DFT results

orthorhombic PdRb$_2$Se$_2$ (space group Immm), (100) slab, 3.8 Å film
functional: HSE
E$_{vac}$ − E$_{VBM}$: 3.81 eV

trigonal GaInSeTe (space group P3m1), neutral selenium monovacancy (V$_{Se}$) (site 1 of 3), 36-atom cell
functional: r2SCAN+D3(BJ)
mean outward relaxation of the nearest neighbours around the defect: -0.344 Å
displacement d$_{max}$ of the most displaced host atom: 0.344 Å

orthorhombic GaNi$_5$Ir$_2$ (space group Fmmm), (110) slab, 6.3 Å film
functional: HSE
remark: doubtful: it includes the strain energy of another functional's geometry
surface energy γ: 0.96 J/m^2

monoclinic SnRhY$_2$ (space group P2$_1$/m), (010) slab, 7.7 Å film
functional: TM
electronic density of states near the Fermi level (within about 0.2 eV): 0.707 states/eV per atom

rhombohedral AlCu$_5$AgPt (space group R3m), (11-20) slab, 8.3 Å film
functional: HSE
work function φ: 4.70 eV

HfZr3V2N6 (space group P-1), neutral Zr vacancy (site 2 of 2), 24-atom cell
functional: r²SCAN
mean outward relaxation of the nearest neighbours around the defect: 0.069 Å
displacement d$_{max}$ of the most displaced host atom: 0.231 Å

YNiZnSi2 (space group I-4m2), (100) surface, 7.8 Å film
functional: r²SCAN
surface energy γ: 1.68 J/m^2

tetragonal Pt$_2$MnZr (space group I4/mmm), (100) slab, 6.0 Å film
functional: r²SCAN
work function φ: 4.14 eV

triclinic ordered InP$_{0.5}$Sb$_{0.5}$ (space group P1), neutral antimony monovacancy (V$_{Sb}$) (site 1 of 2), 36-atom cell, from the pure elements
functional: GGA-PBEsol
ΔE$_f$: 2.19 eV

orthorhombic BiCuS$_2$ (space group Fdd2), (100) slab, 7.6 Å film
functional: GGA-PBEsol
calculated VBM–CBM gap: 0.86 eV
expt.: bulk BiCuS2 (Pnma): band gap = 1.65 eV

tetragonal InCo$_2$Sc (space group P4/mmm), neutral indium monovacancy (V$_{In}$), 32-atom cell
functional: GGA-PBEsol
electronic density of states near the Fermi level (within about 0.4 eV): 0.945 states/eV per atom

tetragonal NaCsPo (space group P4/nmm), (100) slab, 5.4 Å film
functional: TASK
E$_{vac}$ − E$_{VBM}$: 2.81 eV